Within HSE06, Al3GaIn2N6 in P31m is found to have a calculated minimum direct band gap of 2.719 eV. Within HSE06, Ag2ZnSnS4 in I-4 (at 4 GPa) is found to have a calculated minimum direct band gap of 1.756 eV. Within HSE06, Li3NbO4 (lithium orthoniobate) in I4/mmm ((110)-plane biaxial strain: +1.5%, cell clamped out of plane) is found to have a calculated minimum direct band gap of 2.731 eV, a ΔE vs. the undeformed cell of 3.327 meV atom⁻¹ and an average in-plane stress (tensile positive) of 3.862 GPa. Within HSE06, Al5GaP6 in P-4m2 (at 1 gigapascals) is found to have a calculated minimum direct band gap of 2.264 eV. Within HSE06, Sc2Se2Te in Immm (on the lattice of Y2Se2Te) is found to have a calculated minimum direct band gap of 2.301 eV. ZnCu2SiSe2Te2 in Fmm2 (-1% strain applied along the [001] axis) was studied in HISS, where its calculated minimum direct band gap equals 1.439 eV, its ΔE vs. the undeformed cell equals 0.391 meV atom⁻¹ and its σ_uniaxial (tensile > 0) equals -0.520 GPa. HgCd3STe3 in P3m1 was studied in HISS+SOC, where its calculated minimum direct band gap equals 0.645 eV. Bi2O2Se (bismuth oxyselenide) in I4/mmm was studied in HSE06, where its calculated minimum direct band gap equals 2.185 eV. Within PBEsol, CdB2SiO6 in R-3 is found to have a calculated minimum direct band gap of 4.506 eV. Sc6AlN7 in Immm was studied in r2SCAN+rVV10, where its calculated minimum direct band gap equals 0.812 eV. TiZr2S3Se3 in P3m1 was studied in HSEsol, where its calculated minimum direct band gap equals 0.965 eV. InNa2KCl6 in R-3 was studied in TPSSh, where its calculated minimum direct band gap equals 5.016 eV. AgBiF4 in I41/amd (+1.6% biaxial strain in the (001) plane) was studied in CAM-B3LYP, where its calculated minimum direct band gap equals 8.212 eV, its ΔE vs. the undeformed cell equals 2.837 meV atom⁻¹ and its average in-plane stress (tensile positive) equals 1.826 GPa. Within HSE06, Ga2NP in P-4m2 is found to have a calculated minimum direct band gap of 1.393 eV. GeGa2O4 in Ama2 (-1% biaxial strain in the (010) plane) was studied in HSE12, where its calculated minimum direct band gap equals 5.113 eV. AlGa4InSb6 in P3m1 (-3% strain applied along the [11-20] axis) was studied in HSE06, where its calculated minimum direct band gap equals 0.387 eV, its ΔE vs. the undeformed cell equals 7.483 meV atom⁻¹ and its σ_uniaxial (tensile > 0) equals -2.713 GPa. Sc3Ga2N5 in R-3m was studied in BEEF-vdW, where its calculated minimum direct band gap equals 1.705 eV. Tl2MgSe4 in R-3m (same cell size and shape as MgIn2Se4) was studied in M06-SX, where its calculated minimum direct band gap equals 1.037 eV. InLi2BS4 in I-4 was studied in DD-RSH-CAM, where its calculated minimum direct band gap equals 4.812 eV. CdCa2O3 in P-3m1 was studied in HSE06, where its calculated minimum direct band gap equals 4.119 eV. CsBrF2 in Pnnm ((010) plane strained biaxially by +0.5%) was studied in r2SCAN+SOC, where its calculated minimum direct band gap equals 3.935 eV. Within N12-SX, cristobalite-type AlPO4 in I-4 (+0.75% uniaxial strain along [100]) is found to have a calculated minimum direct band gap of 7.677 eV, a ΔE vs. the undeformed cell of -0.097 meV atom⁻¹ and a σ_uniaxial (tensile > 0) of 0.359 GPa. ordered MgS0.5Te0.5 in P3m1 was studied in sX-LDA, where its calculated minimum direct band gap equals 1.983 eV. Within r2SCANh, CuKCs4O2S in P4/mmm is found to have a calculated minimum direct band gap of 1.936 eV.